DFT results

The reaction Ru(tmm)(CO)3 → Ru(tmm)(CO)2* + CO* (Ru(tmm)(CO)3 = tricarbonyl(trimethylenemethane)ruthenium) at a full inhibitor layer of 1-hexyne (bound by BuCCH → C6H9* + ½ H2; 5.6 per nm²), less one molecule per cell, on bare TiN(100) slab (1.78 nm² surface unit cell, gas-phase pressure of 10 Pa) was studied in transition-state theory on rev-vdW-DF2//r2SCAN+rVV10 (remark: not checked against measurements; a higher saddle may lie on the way; no saddle was found; the product can fall back, so it assumes a further step that takes 1 s; the products lie above the transition state; with estimated vibrations), where its log10 of the net rate per site in s⁻¹, ignoring competing reactions (150 °C) equals -16.4, its log10 of the net rate per site in s⁻¹, ignoring competing reactions (250 °C) equals -15.9 and its log10 of the net rate per site in s⁻¹, ignoring competing reactions (350 °C) equals -15.5. Within transition-state theory on r2SCAN+rVV10, the reaction [C8H17S]* + Ru(tmm)(CO)3 → [C8H17S]Ru(tmm)(CO)2* + CO (Ru(tmm)(CO)3 = tricarbonyl(trimethylenemethane)ruthenium) at a full inhibitor layer of 1-octanethiol (bound by OctSH → C8H17S* + ½ H2; 6.1 per nm²) on bare Cu(111) (1.48 nm² cell, gas at 10 Pa) (remark: not checked against measurements; from a constrained structure, not a true saddle; the final products' energy is unknown; with estimated vibrations) is found to have a log10 of the net rate per site in s⁻¹, ignoring competing reactions (150 °C) of -108.6, a log10 of the net rate per site in s⁻¹, ignoring competing reactions (250 °C) of -88.0 and a log10 of the net rate per site in s⁻¹, ignoring competing reactions (350 °C) of -73.9. Within transition-state theory on rev-vdW-DF2//r2SCAN+rVV10, the reaction [C2H3O2]* + Hf(OtBu)4 → OtBu* + [C2H3O2]Hf(OtBu)3 (Hf(OtBu)4 = tetrakis(tert-butoxo)hafnium) at a full inhibitor layer of acetic acid (bound by AcOH + OH* → C2H3O2* + H2O; 3.4 per nm²) on amorphous SiO₂ with 4.1×10¹⁴ OH/cm² (1.45 nm² surface unit cell, gas-phase pressure of 10 Pa) (remark: not checked against measurements; an unconfirmed saddle; one patch of a glass that a learned potential made; the slab has a lower form; with estimated vibrations) is found to have a log10 of the net rate per site in s⁻¹, ignoring competing reactions (150 °C) of -9.4, a log10 of the net rate per site in s⁻¹, ignoring competing reactions (250 °C) of -8.8 and a log10 of the net rate per site in s⁻¹, ignoring competing reactions (350 °C) of -8.3. Within transition-state theory on rev-vdW-DF2//r2SCAN+rVV10, the reaction [C6H6N]* + Mo(PhEt)2 → [C6H6N]Mo(PhEt)* + PhEt (Mo(PhEt)2 = bis(ethylbenzene)molybdenum) at a full inhibitor layer of aniline (bound by aniline + OH* → C6H6N* + H2O; 4.5 per nm²) on amorphous Al₂O₃ with 7.2×10¹⁴ OH/cm² (1.11 nm² surface unit cell, gas-phase pressure of 10 Pa) (remark: not checked against measurements; crowded by its periodic images; from a constrained structure, not a true saddle; one patch of a glass that a learned potential made; the slab has a lower form; with estimated vibrations) is found to have a log10 of the net rate per site in s⁻¹, ignoring competing reactions (150 °C) of -46.5, a log10 of the net rate per site in s⁻¹, ignoring competing reactions (250 °C) of -38.1 and a log10 of the net rate per site in s⁻¹, ignoring competing reactions (350 °C) of -32.3. The reaction N-H* + SiH3Cl → N-SiH3* + HCl on amorphous Si₂N₂O surface terminated with 1.7 NH₂, 3.4 OH and 3.4 NH groups per nm² (1.18 nm² surface unit cell, gas-phase pressure of 10 Pa) was studied in transition-state theory on HSE06-D3(BJ)//r2SCAN+rVV10 (remark: r2SCAN+rVV10 missed its lab check on sticking probabilities; its edge-sharing tetrahedra may be unusually reactive; one patch of a glass that a learned potential made; the adsorbed by-product has given its proton to another atom; the saddle may be that of another motion; the slab has a lower form), where its log10 of the net rate per site in s⁻¹, ignoring competing reactions (150 °C) equals -2.6, its log10 of the net rate per site in s⁻¹, ignoring competing reactions (250 °C) equals -2.1, its log10 of the net rate per site in s⁻¹, ignoring competing reactions (350 °C) equals -1.8 and its log10 of the net rate per site in s⁻¹, ignoring competing reactions (450 °C) equals -1.6. The reaction [C7H18NSi]* + Hf(NMe2)4 → NMe2* + [C7H18NSi]Hf(NMe2)3* (Hf(NMe2)4 = tetrakis(dimethylamido)hafnium) at a full inhibitor layer of (diethylamino)trimethylsilane (bound by SiMe3(NEt2) → SiC7H18N* + ½ H2; 2.0 per nm²) on clean W(110) surface (1.48 nm² surface unit cell, gas-phase pressure of 10 Pa) was studied in transition-state theory on optB88-vdW//r2SCAN+rVV10 (remark: not checked against measurements; an unconfirmed saddle; its electronic state is in doubt; the product can fall back, so it assumes a further step that takes 1 s; with estimated vibrations), where its log10 of the net rate per site in s⁻¹, ignoring competing reactions (150 °C) equals -22.4, its log10 of the net rate per site in s⁻¹, ignoring competing reactions (250 °C) equals -19.4 and its log10 of the net rate per site in s⁻¹, ignoring competing reactions (350 °C) equals -18.5. The reaction C3H9Si* + H2O → C3H10OSi + H* at a full inhibitor layer of (dimethylamino)trimethylsilane (bound by SiMe3(NMe2) → SiC3H9* + C2H6N*; 1.3 per nm²) on clean C54-TiSi₂(001) (1.57 nm² surface unit cell, gas-phase pressure of 10 Pa) was studied in transition-state theory on rev-vdW-DF2//r2SCAN+rVV10 (remark: r2SCAN+rVV10 missed its lab check on layers' densities and losses; a higher saddle may lie on the way; the slab has a lower form), where its log10 of the net rate per site in s⁻¹, ignoring competing reactions (150 °C) equals 3.4, its log10 of the net rate per site in s⁻¹, ignoring competing reactions (250 °C) equals 2.9, its log10 of the net rate per site in s⁻¹, ignoring competing reactions (350 °C) equals 2.5 and its log10 of the net rate per site in s⁻¹, ignoring competing reactions (450 °C) equals 2.3. Within transition-state theory on r2SCAN+rVV10, the reaction [C6H17N2Si]* + Ta(NMe2)5 → NMe2* + [C6H17N2Si]Ta(NMe2)4* (Ta(NMe2)5 = pentakis(dimethylamido)tantalum) at a full inhibitor layer of bis(dimethylamino)dimethylsilane (bound by SiMe2(NMe2)2 → SiC6H17N2* + ½ H2; 1.9 per nm²), less one molecule per cell, on clean Ru(0001) surface (1.57 nm² surface unit cell, gas-phase pressure of 10 Pa) (remark: not checked against measurements; a structure isn't fully relaxed; from a constrained structure, not a true saddle; the final products' energy is unknown; with estimated vibrations) is found to have a log10 of the net rate per site in s⁻¹, ignoring competing reactions (150 °C) of -29.5, a log10 of the net rate per site in s⁻¹, ignoring competing reactions (250 °C) of -25.1 and a log10 of the net rate per site in s⁻¹, ignoring competing reactions (350 °C) of -22.2. Within transition-state theory on r2SCAN+rVV10, the reaction HfCl4 → HfCl3* + Cl* at a full inhibitor layer of acetic acid (bound by AcOH → C2H3O* + O* + ½ H2; 3.9 per nm²), less one molecule per cell, on clean Mo(110) surface (1.54 nm² surface unit cell, gas-phase pressure of 10 Pa) (remark: not checked against measurements; from a constrained structure, not a true saddle; the product can fall back, so it assumes a further step that takes 1 s; with estimated vibrations) is found to have a log10 of the net rate per site in s⁻¹, ignoring competing reactions (150 °C) of 2.6, a log10 of the net rate per site in s⁻¹, ignoring competing reactions (250 °C) of 2.1 and a log10 of the net rate per site in s⁻¹, ignoring competing reactions (350 °C) of 1.8. Within transition-state theory on ωB97M-V//r2SCAN+rVV10, the reaction NH2* + MeSH → SMe* + NH3 (MeSH = methanethiol) on amorphous Si₃N₄ with 4.3 NH₂ and 4.3 NH per 100 Å² of surface (1.16 nm² surface unit cell, gas-phase pressure of 10 Pa) (remark: r2SCAN+rVV10 missed its lab check on sticking probabilities; its edge-sharing tetrahedra may be unusually reactive; one patch of a glass that a learned potential made; the slab has a lower form) is found to have a log10 of the net rate per site in s⁻¹, ignoring competing reactions (150 °C) of -8.3, a log10 of the net rate per site in s⁻¹, ignoring competing reactions (250 °C) of -6.7, a log10 of the net rate per site in s⁻¹, ignoring competing reactions (350 °C) of -5.6 and a log10 of the net rate per site in s⁻¹, ignoring competing reactions (450 °C) of -4.8. The reaction C6H6N* + H2O → aniline + OH* at a full inhibitor layer of aniline (bound by aniline + OH* → C6H6N* + H2O; 2.7 per nm²) on amorphous TiO2 with 4.1 OH per nm² (1.46 nm² cell, gas at 10 Pa) was studied in transition-state theory on optB88-vdW//r2SCAN+rVV10 (remark: r2SCAN+rVV10 missed its lab check on layers' densities and losses; a lower path may exist; one patch of a glass that a learned potential made), where its log10 of the net rate per site in s⁻¹, ignoring competing reactions (150 °C) equals 3.1, its log10 of the net rate per site in s⁻¹, ignoring competing reactions (250 °C) equals 2.6, its log10 of the net rate per site in s⁻¹, ignoring competing reactions (350 °C) equals 2.4 and its log10 of the net rate per site in s⁻¹, ignoring competing reactions (450 °C) equals 2.2. The reaction O-H* + Mo(NMe2)4 → O-Mo(NMe2)3* + HNMe2 (with further changes of bonds; Mo(NMe2)4 = tetrakis(dimethylamido)molybdenum) on amorphous Ta₂O₅ with 4.7×10¹⁴ OH/cm² (1.27 nm² surface unit cell, gas-phase pressure of 10 Pa) was studied in transition-state theory on optB88-vdW//r2SCAN+rVV10 (remark: r2SCAN+rVV10 missed its lab check on sticking probabilities; a spin crossing wasn't calculated; its electronic state is in doubt; one patch of a glass that a learned potential made; other bonds change too; the path was followed in a higher electronic state; the slab has a lower form; with estimated vibrations), where its log10 of the net rate per site in s⁻¹, ignoring competing reactions (150 °C) equals 4.2, its log10 of the net rate per site in s⁻¹, ignoring competing reactions (250 °C) equals 4.1, its log10 of the net rate per site in s⁻¹, ignoring competing reactions (350 °C) equals 3.7 and its log10 of the net rate per site in s⁻¹, ignoring competing reactions (450 °C) equals 3.1. The reaction O-H* + MoCl5 → O-MoCl4* + HCl at a full inhibitor layer of ethanol (bound by EtOH + OH* → C2H5O* + H2O; 3.4 per nm²) on a-MoO₃ with 4.1 OH/nm² (Mo native oxide model) (1.46 nm² surface unit cell, gas-phase pressure of 10 Pa) was studied in transition-state theory on optB88-vdW//r2SCAN+rVV10 (remark: not checked against measurements; from a constrained structure, not a true saddle; one patch of a glass that a learned potential made; the products lie above the transition state; with estimated vibrations), where its log10 of the net rate per site in s⁻¹, ignoring competing reactions (250 °C) equals 3.9, its log10 of the net rate per site in s⁻¹, ignoring competing reactions (400 °C) equals 3.5 and its log10 of the net rate per site in s⁻¹, ignoring competing reactions (550 °C) equals 3.0. Within transition-state theory on HSE06-D3(BJ)//r2SCAN+rVV10, the reaction RuCpEt(CO)2 → Ru(C5H5)Et(CO)* + CO (RuCpEt(CO)2 = dicarbonyl(cyclopentadienyl)(ethyl)ruthenium) on amorphous WO₃ with 4.1 OH/nm² (model of the native oxide on W) (1.46 nm² surface unit cell, gas-phase pressure of 10 Pa) (remark: r2SCAN+rVV10 missed its lab check on sticking probabilities; its electronic state is in doubt; may be too low, as electrons probably enter the slab's coarsely sampled conduction band; one patch of a glass that a learned potential made; with estimated vibrations) is found to have a log10 of the net rate per site in s⁻¹, ignoring competing reactions (150 °C) of -17.7, a log10 of the net rate per site in s⁻¹, ignoring competing reactions (250 °C) of -14.5, a log10 of the net rate per site in s⁻¹, ignoring competing reactions (350 °C) of -12.3 and a log10 of the net rate per site in s⁻¹, ignoring competing reactions (450 °C) of -10.7. Within transition-state theory on HSE06-D3(BJ)//r2SCAN+rVV10, the reaction O-[C3H9Si]* + Ru(EtCp)2 → O-Ru(EtCp)* + [C3H9Si]EtCp (Ru(EtCp)2 = bis(ethylcyclopentadienyl)ruthenium) at a full inhibitor layer of (dimethylamino)trimethylsilane (bound by SiMe3(NMe2) + H* → SiC3H9* + C2H7N; 3.4 per nm²), less one molecule per cell, on Si(100)-(2×1) surface with one OH and one H per dimer and all OH groups aligned on one side of the row (1.18 nm² surface unit cell, gas-phase pressure of 10 Pa) (remark: not checked against measurements; from a constrained structure, not a true saddle; the final products' energy is unknown; with estimated vibrations) is found to have a log10 of the net rate per site in s⁻¹, ignoring competing reactions (150 °C) of -54.5, a log10 of the net rate per site in s⁻¹, ignoring competing reactions (250 °C) of -44.7 and a log10 of the net rate per site in s⁻¹, ignoring competing reactions (350 °C) of -38.0. The reaction [C5H7O2]* + Ru(EtCp)2 → EtCp* + [C5H7O2]Ru(EtCp)* (Ru(EtCp)2 = bis(ethylcyclopentadienyl)ruthenium) at a full inhibitor layer of acetylacetone (enol) (bound by Hacac + OH* → C5H7O2* + H2O; 2.8 per nm²) on model of the native oxide film on cobalt, wurtzite CoO(0001) with bridging OH at a surface density of 5.7 nm⁻² (1.40 nm² surface unit cell, gas-phase pressure of 10 Pa) was studied in transition-state theory on rev-vdW-DF2//r2SCAN+rVV10 (remark: not checked against measurements; a structure isn't fully relaxed; from a constrained structure, not a true saddle; the final products' energy is unknown; this method nearly closes the oxide's gap; with estimated vibrations), where its log10 of the net rate per site in s⁻¹, ignoring competing reactions (150 °C) equals -63.5, its log10 of the net rate per site in s⁻¹, ignoring competing reactions (250 °C) equals -51.6 and its log10 of the net rate per site in s⁻¹, ignoring competing reactions (350 °C) equals -43.5. The reaction O-H* + HfCl4 → O-HfCl3* + HCl on (1̄11) facet of monoclinic HfO₂ bearing 2.3 terminal and 2.3 bridging hydroxyl (OH) groups per square nanometer (1.31 nm² surface unit cell, gas-phase pressure of 10 Pa) was studied in transition-state theory on rev-vdW-DF2//r2SCAN+rVV10 (remark: this method missed its lab check on sticking probabilities; the saddle may be that of another motion; with estimated vibrations), where its log10 of the net rate per site in s⁻¹, ignoring competing reactions (150 °C) equals 4.0, its log10 of the net rate per site in s⁻¹, ignoring competing reactions (250 °C) equals 4.1, its log10 of the net rate per site in s⁻¹, ignoring competing reactions (350 °C) equals 4.1 and its log10 of the net rate per site in s⁻¹, ignoring competing reactions (450 °C) equals 4.0. The reaction [C4H8O]H* + Hf(NMe2)4 → [C4H8O]Hf(NMe2)3* + HNMe2 (Hf(NMe2)4 = tetrakis(dimethylamido)hafnium) at a full inhibitor layer of butanal (bound by butanal + H* → C4H9O*; 3.0 per nm²), less one molecule per cell, on hydroxylated m-ZrO₂(1̄11), bridging OH coverage 4.5 nm⁻² (1.33 nm² surface unit cell, gas-phase pressure of 10 Pa) was studied in transition-state theory on rev-vdW-DF2//r2SCAN+rVV10 (remark: not checked against measurements; an unconfirmed saddle; the separated products may be too high; with estimated vibrations), where its log10 of the net rate per site in s⁻¹, ignoring competing reactions (150 °C) equals -1.7, its log10 of the net rate per site in s⁻¹, ignoring competing reactions (250 °C) equals -2.9 and its log10 of the net rate per site in s⁻¹, ignoring competing reactions (350 °C) equals -3.8. Within transition-state theory on optB88-vdW//r2SCAN+rVV10, the reaction C6H6N* + H2 → aniline + H* at a full inhibitor layer of aniline (bound by aniline + OH* → C6H6N* + H2O; 4.2 per nm²) on Cu2O(100) with 5.6 bridging OH per nm² (a model of copper's native oxide) (1.43 nm² cell, gas at 10 Pa) (remark: r2SCAN+rVV10 missed its lab check on layers' densities and losses; a higher saddle may lie on the way; a lower path may exist) is found to have a log10 of the net rate per site in s⁻¹, ignoring competing reactions (150 °C) of -15.4, a log10 of the net rate per site in s⁻¹, ignoring competing reactions (250 °C) of -11.8, a log10 of the net rate per site in s⁻¹, ignoring competing reactions (350 °C) of -9.4 and a log10 of the net rate per site in s⁻¹, ignoring competing reactions (450 °C) of -7.7.